Computed values

Formula  Case  Functional  Minimum optical phonon frequency ω_min at the Γ point (imaginary modes negative) [cm⁻¹]  Orientationally averaged electronic relative permittivity εr,∞  Mean long-wavelength refractive index  experimental value
chalcopyrite zinc silicon phosphide  uniaxial [110] strain of -3%  r2SCAN+D3(BJ)-ATM  107.2  9.544  3.089  unstrained ZnSiP2 (I-42d): electronic permittivity 9.26 (in the basal plane, 300 K, infrared reflectivity), refractive index 3.31 (at 600 nm, in the basal plane, 300 K)